Mg2CuAs2O8 in P-1, no. 2 by GGA-PBEsol (remark: doubtful: the result may have an error that comes from the set-up or the analysis) => electron band mass 6.11 mₑ
SrCaS2O8 in R-3, no. 148, -0.8% axial strain in the [0001] direction by WC => electron band mass 0.49 mₑ
HgHfN2 in P3m1, no. 156 by r²SCAN+D3(BJ)-ATM => electron band mass 0.14 mₑ
TiCl2 in Fmm2, no. 42, biaxially strained by +0.5% in the (010) plane by OFR2 (remark: doubtful) => electron band mass 1.19 mₑ
ZnAlPSe in R3m, no. 160 by optPBE-vdW => electron band mass 0.14 mₑ
Al2NP in Cm, no. 8 by optB88-vdW => electron band mass 0.29 mₑ
BaAl2O4 in P6322, no. 182, biaxially strained by +1.2% in the (0001) plane by optPBE-vdW => electron band mass 0.44 mₑ
Pd2SiS6 in C2/m, no. 12 by r²SCAN+D3(BJ) => electron band mass 0.77 mₑ
Pb2ZrHfO6 in P4mm, no. 99 by LDA => electron band mass 0.32 mₑ
Cu2ZnSiSe2Te2 in C2, no. 5 by rMGGAC (remark: doubtful: the run may have ended in a false, metastable or unconverged electronic or spin state) => electron band mass 0.29 mₑ
K2NaZrOF5 in I4mm, no. 107 by r²SCAN (remark: doubtful) => electron band mass 6.22 mₑ
As3Cl14Br in I4/m, no. 87 by HSE => electron band mass 0.47 mₑ
RbClF6 in R-3m, no. 166 by LDA (remark: doubtful) => electron band mass 1.57 mₑ
C6H6Se6 in P21/c, no. 14, in the unit cell of C6H6S6 by r²SCAN+D3(BJ) (remark: doubtful) => electron band mass 1.24 mₑ
C10H10FeN4O10 in P-1, no. 2 by rVV10 => electron band mass 5.16 mₑ
Cd5S4Se in R3m, no. 160, biaxially strained by +1% in the (0001) plane by GGA-PBEsol => electron band mass 0.09 mₑ
Li6AsSb in P-6m2, no. 187 by HSE => electron band mass 0.28 mₑ
CBr4 in I-42m, at 2 GPa by rVV10 => electron band mass 0.92 mₑ
PbBi2S4 in R-3m by r²SCAN => electron band mass 0.24 mₑ
As4Te3S3 in Cm, -1.2% biaxial strain in the (001) plane by rev-vdW-DF2 => electron band mass 0.20 mₑ
Mg4Sn3GeSb8 in P1, no. 1 by r²SCAN (remark: doubtful) => electron band mass 0.09 mₑ
InSeCl in P3m1, no. 156 by rev-vdW-DF2 => electron band mass 0.22 mₑ
C4OS5 in Pc, no. 7 by rVV10 => electron band mass 1.62 mₑ
CsAlSe2 in C2/c, no. 15 by r²SCAN (remark: doubtful: two programs disagree under PBEsol) => electron band mass 0.29 mₑ
CdSiCl6 in R-3, no. 148 by r²SCAN => electron band mass 0.50 mₑ
SnGeSi4 in Cm, no. 8 by r²SCAN (remark: doubtful) => electron band mass 0.26 mₑ
HfGe2SiO8 in Pmmn, no. 59 by TPSS => electron band mass 0.31 mₑ
C20H8S2 in P21/c, at 4.5 GPa by rVV10 => electron band mass 2.63 mₑ
Sn4H6Cl10Ge4 in P-1 by rVV10 => electron band mass 0.66 mₑ
SrAg2S2 in I41/amd, no. 141, +1.5% axial strain in the [100] direction by HSE => electron band mass 0.28 mₑ
SnGeO3 in R-3, no. 148, uniaxial strain ∥ [11-20]: +2%, transverse dimensions constant by rev-vdW-DF2 (remark: doubtful) => electron band mass 0.89 mₑ
Sn2Hg2S3Te in R3m, no. 160 by r²SCAN => electron band mass 0.13 mₑ